DD-RSH-CAM predicts that a K atom occupying a B lattice site (KB) in BN [F-43m] has a shortest K–N separation, defect charge +2 of 2.02 Å, a Δr(K) from the lattice site, q = +2 of 0.01 Å, a shortest K–N separation, defect charge +1 of 1.97 Å, a Δr(K) from the lattice site, q = +1 of 0.24 Å, a shortest K–N separation, defect charge 0 of 1.93 Å and a Δr(K) from the lattice site, q = 0 of 0.33 Å.
HSE06 gives a K interstitial (K_i) in Al7BN8 [Cm] (an ordered alloy) (remark: the guest may have taken a host atom's site; this charge state isn't settled) a shortest K–N separation, defect charge -1 of 2.39 Å and a shortest K–N separation, defect charge -3 of 2.38 Å.